According to HSE06, Ba$_4$SnTe$_3$S$_{12}$ (space group Pm) (remark: doubtful: the result may have an error that comes from the set-up or the analysis) has a reflectivity R(λ = 589 nm) of 32.14 %, a refractive index at a wavelength of 589 nm of 3.589, an extinction coefficient k at 589 nm of 0.309, a refractive index at a wavelength of 193 nm of 1.947 and an extinction coefficient k at 193 nm of 1.925. At the N12-SX level, Mg$_2$HfO$_4$ (space group I4$_1$/amd) shows a calculated largest eigenvalue gap in the neighborhood of the Fermi level of 6.432 eV and a calculated gap between the highest occupied and lowest unoccupied levels of 6.432 eV.